Simulation summary

We ran rev-vdW-DF2 on tetragonal Hf2Si [I4/mcm] and found that its density of states within about 0.4 eV of the Fermi level is 0.425 states/eV per atom.

We ran TM on rutile IrO2 and found that its density of states within about 0.4 eV of the Fermi level is 0.476 states/eV per atom.

When NbW3Se4Te4 [P3m1] is calculated with rev-vdW-DF2 (remark: doubtful), the density of states within about 0.4 eV of the Fermi level is 0.273 states/eV per atom.

When orthorhombic Ti5W [Cmmm] is calculated with HSE06, the density of states within about 0.4 eV of the Fermi level is 0.815 states/eV per atom.

When a neutral H interstitial in Mg9InSn2 [P4/mmm] (24-atom cell) is calculated with r²SCAN (remark: doubtful), the density of states within about 0.4 eV of the Fermi level is 0.317 states/eV per atom.

We ran LDA on Mg substituting for Mn in AlB2-type MnB2 [P6/mmm] (1 in 8) and found that its density of states within about 0.4 eV of the Fermi level is 0.264 states/eV per atom, its spin polarisation near the Fermi level is 8.03 %, its net spin moment of the cell is 3.89 μB and its largest spin moment on one atom is 2.926 μB.

We ran r²SCAN on an Au dopant on a Pd site (Au_Pd) (site 3 of 4) in rhombohedral Pd20Te7 [R-3] (1/20 substitution) and found that its density of states within about 0.4 eV of the Fermi level is 0.430 states/eV per atom.

When a neutral Ba-site vacancy (V_Ba) (site 1 of 3) in monoclinic Ba3Ca [C2/m] (32-atom supercell) is calculated with r²SCAN, the density of states within about 0.4 eV of the Fermi level is 1.603 states/eV per atom.